LiTe2O4Cl (space group P4/mmm); HSE; theoretical bandgap 1.4 eV
ZrPtAu (space group I4mm), (110) surface; PET-MAD; energy of the H2 dissociation transition state, optimised and evaluated with a machine-learned interatomic potential 0.03 eV; ΔE_ads of undissociated H2 (relaxed and computed with an ML potential) -0.37 eV; H2 dissociation final-state energy E_FS (adjacent fragments, ML potential energies and geometries) 0.00 eV
SnS, doped with 10^19.55 cm⁻³ Na, grown at 550 °C with anion share 1; VASP (PBEsol); log₁₀(p/cm⁻³) 19.91; base-10 logarithm of the compensating charge per cubic centimeter 13.15; supersaturation (μ − μ_sat) -0.338 eV
PrCo2B2 (space group I4/mmm); r²SCAN; mean atomic volume 13 Å^3/atom
CuAlGeSe4 (space group I-4); HSE; theoretical smallest valence-to-conduction band separation at the same k-point 1.45 eV
Ag2TeCl6 (space group P-31m), H interstitial; r2SCAN+rVV10, against HSE06's band edges; E_C − E_D 0.97 eV; ionization energy of the deepest defect level, measured from the nearer band edge 0.97 eV
BaPdAs (space group P213); r²SCAN; net magnetic moment μ 0.0 μB per atom
Li6SnGe2O9 (space group Cmc21); HSE; theoretical bandgap 4.8 eV
Ag4BrCl3 (space group Pm-3m); r2SCAN+rVV10; mean atomic volume 22 Å^3/atom
Lu2NiIn (space group Cmcm); r²SCAN; mean atomic volume 22 Å^3/atom
CePdBi (space group P63/mmc); HSE; theoretical bandgap 0.0 eV
Mg-MOF-74 with Mg at 1 of the six metal sites and N on the linker rings; our DFT code (PBE-D4); −ΔE_ads(PH3) 60.1 kJ mol⁻¹; theoretical density 0.934 g/cm³; D_i 11.5 Å; restricting pore diameter 11 Å
AlGaAs2 layer with thickness d = 0.5 µm and doping N = 5·10¹⁶ cm⁻³; diode avalanche simulation with ionisation coefficients from HSE06-matched PBE bands and PBE phonons; BV 20.1 V
DyPtAs (0001) (space group P63/mmc); RPBE; N adsorption energy (RPBE) -0.14 eV
niobium arsenide (NbAs) (space group I41md); r²SCAN; formation energy -0.8 eV/atom
arsenic-doped CdTe with a dopant concentration of 10^18.35 cm⁻³, grown at 950 °C and anion share 0.42; HSE (33% exact exchange) with PBEsol spin-orbit shift; acceptor transition level relative to the VBM 0.0821 eV